compound & symmetry & case & functional & remark & result \\
\hline
vulcanite CuTe & - & r2SCAN structure, axes a < b < c & r2SCAN + Boltzmann transport with a constant relaxation time & this method missed its lab check on Hall coefficients for a constant mean free path; without dispersion, so weakly bound layers or chains may lie too far apart; the lattice has imaginary phonons at 295 K in one or more functionals; so anisotropic that a polycrystal's value can lie far from the mean; numerically unsure, as it hardly conducts in one direction & ordinary RH (B ∥ a, B → 0, 295 K) -3.90 ×10⁻¹⁰ m³/C; initial slope dρ_H/dB of the ordinary Hall resistivity for B ∥ b at 295 K (negative if electron-like) -4.31 ×10⁻¹⁰ m³/C; weak-field ordinary Hall constant at 295 K for a c-axis field (positive if hole-like) 1.20 ×10⁻¹⁰ m³/C; ordinary Hall effect (OHE) coefficient averaged over orientations at 295 K (weak field, negative for electrons) -2.34 ×10⁻¹⁰ m³/C \\
BaPb & Cmcm & r2SCAN structure, axes c < a < b & PBEsol + Boltzmann transport with a constant mean free path & the same calculation in r2SCAN missed its lab check; a component's sign depends on the scattering that is assumed; so anisotropic that a polycrystal's value can lie far from the mean & ordinary RH (B ∥ a, B → 0, 295 K) -29.4 ×10⁻¹⁰ m³/C; initial slope dρ_H/dB of the ordinary Hall resistivity for B ∥ b at 295 K (negative if electron-like) 4.81 ×10⁻¹⁰ m³/C; weak-field ordinary Hall constant at 295 K for a c-axis field (positive if hole-like) -26.1 ×10⁻¹⁰ m³/C; ordinary Hall effect (OHE) coefficient averaged over orientations at 295 K (weak field, negative for electrons) -16.9 ×10⁻¹⁰ m³/C \\
CaHgPb & P63/mmc & r2SCAN structure & LAK + Boltzmann transport with a constant mean free path & the same calculation in r2SCAN missed its lab check & ordinary RH (B ∥ a, B → 0, 295 K) -2.42 ×10⁻¹⁰ m³/C; weak-field ordinary Hall constant at 295 K for a c-axis field (positive if hole-like) -8.51 ×10⁻¹⁰ m³/C; ordinary Hall effect (OHE) coefficient averaged over orientations at 295 K (weak field, negative for electrons) -4.45 ×10⁻¹⁰ m³/C \\
BiPtTe & P213 & r2SCAN structure & HSE06 + Boltzmann transport with a constant relaxation time & the same calculation in r2SCAN missed its lab check on Hall coefficients for a constant mean free path; without dispersion, so weakly bound layers or chains may lie too far apart; the mean Hall coefficient's sign depends on the scattering that is assumed & ordinary low-field Hall coefficient RH at 295 K (negative for electrons) -2.26 ×10⁻¹⁰ m³/C \\
YCu2Ge2 & I4/mmm & r2SCAN structure & r2SCAN+SOC + Boltzmann transport with a constant mean free path & the same calculation in r2SCAN missed its lab check & ordinary RH (B ∥ a, B → 0, 295 K) 4.39 ×10⁻¹⁰ m³/C; weak-field ordinary Hall constant at 295 K for a c-axis field (positive if hole-like) 1.59 ×10⁻¹⁰ m³/C; ordinary Hall effect (OHE) coefficient averaged over orientations at 295 K (weak field, negative for electrons) 3.46 ×10⁻¹⁰ m³/C \\
NbRh & P2/m & r2SCAN structure, axes b < a < c & r2SCAN + Boltzmann transport with a constant relaxation time & this method missed its lab check on Hall coefficients for a constant mean free path; the lattice has imaginary phonons at 295 K in one or more functionals & ordinary Hall effect (OHE) coefficient averaged over orientations at 295 K (weak field, negative for electrons) 1.25 ×10⁻¹⁰ m³/C \\
SrAu2Si2 & I4/mmm & r2SCAN structure & HSE06 + Boltzmann transport with a constant mean free path & the same calculation in r2SCAN missed its lab check & ordinary RH (B ∥ a, B → 0, 295 K) 0.368 ×10⁻¹⁰ m³/C; weak-field ordinary Hall constant at 295 K for a c-axis field (positive if hole-like) -0.420 ×10⁻¹⁰ m³/C; ordinary Hall effect (OHE) coefficient averaged over orientations at 295 K (weak field, negative for electrons) 0.105 ×10⁻¹⁰ m³/C \\
L12 ScGa3 & Pm-3m & r2SCAN structure & PBEsol + Boltzmann transport with a constant mean free path & the same calculation in r2SCAN missed its lab check & ordinary low-field Hall coefficient RH at 295 K (negative for electrons) -1.27 ×10⁻¹⁰ m³/C \\